Relaxed structures from a DFT study of these cases:
- F in place of one Ni atom in the top plane of the ferromagnetic Ni(100) surface
- F in place of one Ni atom 1.7 Å below the ferromagnetic Ni(100) surface
- F in place of one Ni atom 3.4 Å below the ferromagnetic Ni(100) surface
- F in place of one Ni atom 5.2 Å below the ferromagnetic Ni(100) surface

They can include metastable forms, forms that only their symmetry keeps from distorting, and reference structures, such as a clean host or a free molecule. Many lattices were held, and may come from another functional. Learned potentials proposed many of the starting structures, and made any amorphous part.

A slab (1 F and 62 Ni atoms, net moment 39.1 μB), relaxed in rev-vdW-DF2 with the first 18 atoms held:
63
Lattice="7.4071 0 0 0 7.4071 0 0 0 24" pbc="T T F"
Ni 0 0 5.5
Ni 2.469 0 5.5
Ni 4.938 0 5.5
Ni 0 2.469 5.5
Ni 2.469 2.469 5.5
Ni 4.938 2.469 5.5
Ni 0 4.938 5.5
Ni 2.469 4.938 5.5
Ni 4.938 4.938 5.5
Ni 1.234 1.234 7.246
Ni 3.704 1.234 7.246
Ni 6.173 1.234 7.246
Ni 1.234 3.704 7.246
Ni 3.704 3.704 7.246
Ni 6.173 3.704 7.246
Ni 1.234 6.173 7.246
Ni 3.704 6.173 7.246
Ni 6.173 6.173 7.246
Ni 0 0 8.999
Ni 4.939 0 8.999
Ni 0.001 2.47 9.001
Ni 2.468 2.47 9.001
Ni 4.939 2.47 8.999
Ni 0 4.938 8.999
Ni 2.467 4.937 9.001
Ni 4.938 4.938 8.998
Ni 2.469 7.406 8.999
Ni 1.233 1.233 10.747
Ni 3.704 1.234 10.744
Ni 6.175 1.234 10.747
Ni 3.705 3.706 10.747
Ni 6.172 3.704 10.749
Ni 1.234 6.173 10.749
Ni 3.705 6.171 10.747
Ni 6.172 6.172 10.749
Ni 1.232 3.706 10.758
Ni 2.467 2.471 12.487
Ni 4.939 2.467 12.491
Ni 7.401 2.467 12.5
Ni 2.47 4.945 12.5
Ni 4.942 4.938 12.503
Ni 7.404 4.941 12.504
Ni 0 7.403 12.503
Ni 2.471 7.406 12.491
Ni 4.943 7.402 12.497
Ni 1.237 1.237 14.242
Ni 3.709 1.23 14.21
Ni 1.243 3.696 14.244
Ni 3.701 3.702 14.241
Ni 6.146 1.203 14.262
Ni 6.152 3.679 14.265
Ni 1.26 6.193 14.265
Ni 3.734 6.201 14.263
Ni 6.161 6.183 14.27
Ni 7.388 2.462 15.914
Ni 0.006 4.933 15.917
Ni 4.939 4.92 15.916
Ni 2.475 4.957 15.915
Ni 0.018 7.406 15.916
Ni 4.941 2.43 15.975
Ni 2.417 2.521 15.967
Ni 2.509 7.406 15.976
F 3.579 1.375 17.142

A slab (1 F and 62 Ni atoms, net moment 39.2 μB), relaxed in rev-vdW-DF2 with the first 18 atoms held:
63
Lattice="7.4071 0 0 0 7.4071 0 0 0 24" pbc="T T F"
Ni 0 0 5.5
Ni 2.469 0 5.5
Ni 4.938 0 5.5
Ni 0 2.469 5.5
Ni 2.469 2.469 5.5
Ni 4.938 2.469 5.5
Ni 0 4.938 5.5
Ni 2.469 4.938 5.5
Ni 4.938 4.938 5.5
Ni 1.234 1.234 7.246
Ni 3.704 1.234 7.246
Ni 6.173 1.234 7.246
Ni 1.234 3.704 7.246
Ni 3.704 3.704 7.246
Ni 6.173 3.704 7.246
Ni 1.234 6.173 7.246
Ni 3.704 6.173 7.246
Ni 6.173 6.173 7.246
Ni 0.002 0.002 8.999
Ni 2.469 0.003 8.997
Ni 4.936 0.002 8.998
Ni 0.003 2.469 8.997
Ni 2.469 2.469 9.012
Ni 4.935 2.469 8.997
Ni 0.002 4.936 8.998
Ni 2.469 4.936 8.997
Ni 4.936 4.936 8.998
Ni 6.172 1.241 10.744
Ni 6.172 3.699 10.744
Ni 1.24 6.172 10.744
Ni 3.698 6.172 10.744
Ni 6.172 6.172 10.733
Ni 1.234 1.234 10.758
Ni 3.705 1.234 10.758
Ni 1.234 3.705 10.757
Ni 3.704 3.704 10.756
Ni 0.037 0.036 12.475
Ni 4.902 0.033 12.477
Ni 2.469 2.47 12.524
Ni 4.942 2.47 12.511
Ni 7.404 2.471 12.511
Ni 0.032 4.903 12.477
Ni 2.469 4.943 12.511
Ni 4.906 4.905 12.478
Ni 2.47 7.405 12.511
F 6.192 6.215 13.722
Ni 1.227 1.229 14.282
Ni 3.712 1.229 14.281
Ni 6.173 1.266 14.303
Ni 1.227 3.714 14.28
Ni 3.713 3.715 14.28
Ni 6.173 3.686 14.296
Ni 1.262 6.174 14.301
Ni 3.681 6.175 14.298
Ni 2.47 0.014 15.986
Ni 0.012 2.475 15.985
Ni 2.47 2.473 15.962
Ni 4.928 2.475 15.985
Ni 2.47 4.93 15.984
Ni 4.964 4.967 15.954
Ni 7.385 4.964 15.958
Ni 4.959 7.391 15.962
Ni 7.388 7.391 15.964

A slab (1 F and 62 Ni atoms, net moment 39 μB), relaxed in rev-vdW-DF2 with the first 18 atoms held:
63
Lattice="7.4071 0 0 0 7.4071 0 0 0 24" pbc="T T F"
Ni 0 0 5.5
Ni 2.469 0 5.5
Ni 4.938 0 5.5
Ni 0 2.469 5.5
Ni 2.469 2.469 5.5
Ni 4.938 2.469 5.5
Ni 0 4.938 5.5
Ni 2.469 4.938 5.5
Ni 4.938 4.938 5.5
Ni 1.234 1.234 7.246
Ni 3.704 1.234 7.246
Ni 6.173 1.234 7.246
Ni 1.234 3.704 7.246
Ni 3.704 3.704 7.246
Ni 6.173 3.704 7.246
Ni 1.234 6.173 7.246
Ni 3.704 6.173 7.246
Ni 6.173 6.173 7.246
Ni -0.001 0.001 8.999
Ni 2.469 0 8.998
Ni 4.938 0.001 8.998
Ni 2.469 2.468 9.01
Ni 4.939 2.468 8.998
Ni 7.406 2.468 8.998
Ni 2.469 4.939 8.995
Ni 4.939 4.939 8.995
Ni 7.406 4.939 8.995
Ni 1.229 1.232 10.749
Ni 3.709 1.232 10.749
Ni 6.172 1.234 10.75
Ni 1.231 3.708 10.743
Ni 3.707 3.709 10.743
Ni 6.172 3.708 10.742
Ni 1.233 6.17 10.744
Ni 3.705 6.17 10.744
Ni 6.172 6.171 10.747
Ni 2.469 2.473 12.481
Ni 4.942 2.482 12.485
Ni 7.403 2.482 12.485
Ni 2.469 4.936 12.484
Ni 4.955 4.954 12.505
Ni 7.389 4.954 12.506
Ni 2.469 7.395 12.479
Ni 4.953 7.386 12.499
Ni 7.392 7.386 12.498
Ni 1.234 1.221 14.201
Ni 3.705 1.22 14.202
Ni 6.173 1.219 14.189
Ni 1.215 3.717 14.235
Ni 3.722 3.716 14.236
Ni 1.201 6.154 14.227
Ni 3.736 6.153 14.227
Ni 6.171 3.754 14.255
Ni 4.98 7.38 15.821
Ni 7.368 7.383 15.823
Ni 0.001 2.421 15.885
Ni 4.937 2.419 15.885
Ni 2.468 2.461 15.885
Ni 2.467 4.938 15.9
Ni 2.47 7.398 15.891
Ni 0.044 4.954 15.991
Ni 4.889 4.952 15.994
F 6.171 4.963 17.431

A slab (1 F and 62 Ni atoms, net moment 39 μB), relaxed in rev-vdW-DF2 with the first 18 atoms held:
63
Lattice="7.4071 0 0 0 7.4071 0 0 0 24" pbc="T T F"
Ni 0 0 5.5
Ni 2.469 0 5.5
Ni 4.938 0 5.5
Ni 0 2.469 5.5
Ni 2.469 2.469 5.5
Ni 4.938 2.469 5.5
Ni 0 4.938 5.5
Ni 2.469 4.938 5.5
Ni 4.938 4.938 5.5
Ni 1.234 1.234 7.246
Ni 3.704 1.234 7.246
Ni 6.173 1.234 7.246
Ni 1.234 3.704 7.246
Ni 3.704 3.704 7.246
Ni 6.173 3.704 7.246
Ni 1.234 6.173 7.246
Ni 3.704 6.173 7.246
Ni 6.173 6.173 7.246
Ni 0.003 0 9.012
Ni 2.466 0 8.999
Ni 4.934 0 8.999
Ni 0.004 2.47 8.999
Ni 2.468 2.469 8.999
Ni 4.937 2.47 8.996
Ni 0.004 4.937 8.999
Ni 2.469 4.938 8.999
Ni 4.937 4.937 8.996
Ni 3.696 1.239 10.745
Ni 6.168 1.25 10.723
Ni 6.175 3.703 10.749
Ni 3.696 6.168 10.745
Ni 6.167 6.156 10.722
Ni 1.233 1.23 10.753
Ni 1.241 3.703 10.75
Ni 3.706 3.703 10.751
Ni 1.234 6.176 10.752
Ni 2.474 0 12.502
Ni 4.888 0 12.485
Ni 0.013 2.491 12.497
Ni 2.467 2.459 12.503
Ni 4.946 2.47 12.501
Ni 0.013 4.914 12.497
Ni 2.467 4.948 12.503
Ni 4.945 4.936 12.501
F 7.02 7.394 12.745
Ni 1.262 1.244 14.289
Ni 3.707 1.233 14.272
Ni 6.167 1.272 14.32
Ni 1.244 3.704 14.269
Ni 3.713 3.703 14.262
Ni 6.185 3.703 14.272
Ni 6.166 6.133 14.323
Ni 1.263 6.163 14.29
Ni 3.707 6.173 14.272
Ni 0.019 0 15.965
Ni 2.481 0.001 15.975
Ni 4.939 0 15.976
Ni 0.023 2.477 15.979
Ni 2.485 2.476 15.971
Ni 4.944 2.472 15.968
Ni 0.023 4.93 15.979
Ni 2.485 4.931 15.971
Ni 4.944 4.933 15.968

A slab (1 F and 62 Ni atoms, net moment 38.9 μB), relaxed in rev-vdW-DF2 with the first 18 atoms held:
63
Lattice="7.4071 0 0 0 7.4071 0 0 0 24" pbc="T T F"
Ni 0 0 5.5
Ni 2.469 0 5.5
Ni 4.938 0 5.5
Ni 0 2.469 5.5
Ni 2.469 2.469 5.5
Ni 4.938 2.469 5.5
Ni 0 4.938 5.5
Ni 2.469 4.938 5.5
Ni 4.938 4.938 5.5
Ni 1.234 1.234 7.246
Ni 3.704 1.234 7.246
Ni 6.173 1.234 7.246
Ni 1.234 3.704 7.246
Ni 3.704 3.704 7.246
Ni 6.173 3.704 7.246
Ni 1.234 6.173 7.246
Ni 3.704 6.173 7.246
Ni 6.173 6.173 7.246
Ni 0.003 0 9.007
Ni 2.469 0 8.996
Ni 4.932 0 8.998
Ni 0.003 2.472 8.996
Ni 2.469 2.471 8.999
Ni 4.938 2.468 9.002
Ni 0.003 4.934 8.995
Ni 2.47 4.936 8.998
Ni 4.938 4.939 9.002
Ni 1.248 1.242 10.742
Ni 6.159 1.269 10.718
Ni 6.158 6.137 10.716
Ni 1.25 6.165 10.74
Ni 3.695 1.236 10.752
Ni 1.232 3.705 10.754
Ni 3.699 3.703 10.758
Ni 6.169 3.703 10.755
Ni 3.695 6.171 10.752
F 7.002 7.391 12.324
Ni 2.461 0 12.508
Ni 4.873 0 12.526
Ni 0.001 2.491 12.514
Ni 2.456 2.459 12.51
Ni 4.934 2.47 12.513
Ni 0.002 4.913 12.515
Ni 2.456 4.947 12.51
Ni 4.933 4.936 12.513
Ni 1.224 1.232 14.274
Ni 3.684 1.236 14.277
Ni 6.153 1.254 14.312
Ni 1.23 3.703 14.271
Ni 3.696 3.703 14.268
Ni 6.166 3.703 14.274
Ni 1.225 6.174 14.275
Ni 3.684 6.17 14.277
Ni 6.152 6.153 14.313
Ni 4.914 0 15.971
Ni 7.399 0 15.953
Ni 0 2.474 15.971
Ni 2.46 2.472 15.967
Ni 4.922 2.474 15.971
Ni 0 4.933 15.97
Ni 2.461 4.932 15.967
Ni 4.922 4.933 15.971
Ni 2.452 7.406 15.968

A slab (1 F and 62 Ni atoms, net moment 39 μB), relaxed in rev-vdW-DF2 with the first 18 atoms held:
63
Lattice="7.4071 0 0 0 7.4071 0 0 0 24" pbc="T T F"
Ni 0 0 5.5
Ni 2.469 0 5.5
Ni 4.938 0 5.5
Ni 0 2.469 5.5
Ni 2.469 2.469 5.5
Ni 4.938 2.469 5.5
Ni 0 4.938 5.5
Ni 2.469 4.938 5.5
Ni 4.938 4.938 5.5
Ni 1.234 1.234 7.246
Ni 3.704 1.234 7.246
Ni 6.173 1.234 7.246
Ni 1.234 3.704 7.246
Ni 3.704 3.704 7.246
Ni 6.173 3.704 7.246
Ni 1.234 6.173 7.246
Ni 3.704 6.173 7.246
Ni 6.173 6.173 7.246
Ni 4.931 0.004 8.995
Ni 7.404 0.014 8.977
Ni 0.002 2.469 8.998
Ni 2.475 2.469 8.998
Ni 4.94 2.469 9.003
Ni 2.467 4.943 9.003
Ni 4.931 4.934 8.995
Ni 7.404 4.925 8.976
Ni 2.467 7.402 9.004
Ni 1.248 1.257 10.749
Ni 1.248 3.678 10.748
Ni 6.121 6.173 10.736
Ni 3.703 1.227 10.754
Ni 6.181 1.236 10.752
Ni 3.703 3.712 10.753
Ni 6.179 3.702 10.751
Ni 3.707 6.173 10.754
F 0.86 6.161 11.008
Ni 2.499 0.012 12.524
Ni 4.942 0.001 12.514
Ni 7.404 0.04 12.549
Ni 0.011 2.468 12.513
Ni 2.48 2.469 12.513
Ni 4.947 2.469 12.507
Ni 2.5 4.926 12.525
Ni 4.942 4.937 12.513
Ni 7.403 4.897 12.55
Ni 1.252 1.239 14.284
Ni 3.716 1.235 14.28
Ni 6.187 1.232 14.275
Ni 1.252 3.699 14.284
Ni 3.716 3.704 14.28
Ni 6.187 3.706 14.275
Ni 1.251 6.172 14.272
Ni 3.715 6.173 14.279
Ni 6.179 6.172 14.279
Ni 4.952 0 15.971
Ni 0.01 2.469 15.973
Ni 2.482 2.469 15.975
Ni 4.952 2.469 15.957
Ni 0.013 4.94 15.967
Ni 2.483 4.94 15.972
Ni 4.951 4.939 15.972
Ni 0.013 7.406 15.967
Ni 2.483 7.406 15.971

A slab (1 F and 62 Ni atoms, net moment 38.9 μB), relaxed in rev-vdW-DF2 with the first 18 atoms held:
63
Lattice="7.4071 0 0 0 7.4071 0 0 0 24" pbc="T T F"
Ni 0 0 5.5
Ni 2.469 0 5.5
Ni 4.938 0 5.5
Ni 0 2.469 5.5
Ni 2.469 2.469 5.5
Ni 4.938 2.469 5.5
Ni 0 4.938 5.5
Ni 2.469 4.938 5.5
Ni 4.938 4.938 5.5
Ni 1.234 1.234 7.246
Ni 3.704 1.234 7.246
Ni 6.173 1.234 7.246
Ni 1.234 3.704 7.246
Ni 3.704 3.704 7.246
Ni 6.173 3.704 7.246
Ni 1.234 6.173 7.246
Ni 3.704 6.173 7.246
Ni 6.173 6.173 7.246
Ni 2.49 0.013 8.993
Ni 4.933 0.001 9.004
Ni 7.39 0.039 8.971
Ni 2.468 2.47 9.004
Ni 4.937 2.469 9.011
Ni 7.405 2.468 9.004
Ni 2.491 4.926 8.991
Ni 4.932 4.938 9.004
Ni 7.387 4.896 8.969
F 0.902 6.15 10.479
Ni 3.695 1.228 10.763
Ni 6.172 1.235 10.767
Ni 1.238 1.257 10.768
Ni 1.238 3.677 10.769
Ni 3.695 3.711 10.763
Ni 6.171 3.703 10.767
Ni 3.704 6.173 10.762
Ni 6.123 6.173 10.78
Ni 4.925 0.005 12.52
Ni 7.397 0.013 12.535
Ni 2.47 2.469 12.516
Ni 4.934 2.469 12.515
Ni 7.403 2.471 12.517
Ni 2.461 4.942 12.508
Ni 4.925 4.934 12.52
Ni 7.397 4.927 12.536
Ni 2.461 7.403 12.507
Ni 1.232 1.236 14.273
Ni 3.694 1.233 14.276
Ni 6.168 1.234 14.277
Ni 1.233 3.704 14.274
Ni 3.694 3.706 14.277
Ni 6.168 3.706 14.278
Ni 1.231 6.173 14.259
Ni 3.693 6.173 14.272
Ni 6.163 6.173 14.273
Ni 2.462 2.469 15.97
Ni 4.932 2.469 15.954
Ni 7.402 2.47 15.967
Ni 2.462 4.941 15.966
Ni 4.931 4.941 15.967
Ni 7.403 4.941 15.962
Ni 2.461 7.406 15.965
Ni 4.931 7.406 15.967
Ni 7.403 7.406 15.962
